DFT results

r2SCAN predicts that 3C-silicon carbide in F-43m has an energy of formation of -0.4 eV/atom. Experimentally, it has a formation enthalpy of -65.3 kJ/mol (cubic, beta, 298.15 K).
LAK predicts that rhombohedral MnVO3 in R3c (remark: doubtful: it includes the strain energy of another functional's geometry) has an energy of formation of -2.5 eV/atom.